Calculated properties

Compound & Symmetry & Case & Functional & Remark & ΔE_sub [eV] \\
\hline
SrCa₁₁ & P4/mmm & Y at the Ca position (Y_Ca) (site 3 of 5), 1 out of 22 & AM05 & doubtful: it includes the strain energy of another functional's geometry & 0.4 \\
PdPtSb2 & P-3m1 & Si substituting for Sb, 1 in 18 & hybrid DFT (HSE06) & - & -0.2 \\
BaH₂At & Cm & Te at the At position (Te_At) (22-fold site), 1 out of 8 & DFT (r2SCAN) & doubtful & 2.2 \\
ScGaAl₄N₆ & P3m1 & P at the N position (P_N) (site 2 of 6), 1 out of 24 & DFT (PBEsol) & - & 4.1 \\
RuB & P-6m2 & Sb substituting for Ru, 1 in 18 & r2SCAN+SOC & doubtful: it includes the strain energy of another functional's geometry & 5.1 \\
VW₄CN₄ & P3m1 & P at the N position (P_N) (site 4 of 4), 1 out of 16 & PET-MAD-S 1.6 (machine-learned potential) & - & 1.6 \\
CaZn₃Ga & I4mm & Hg at the Ga position (Hg_Ga), 1 out of 5 & DFT (PBEsol) & - & 0.2 \\
CaFePN & P4/nmm & Na substituting for Ca, 1 in 8 & DFT (r2SCAN) & - & 2.3 \\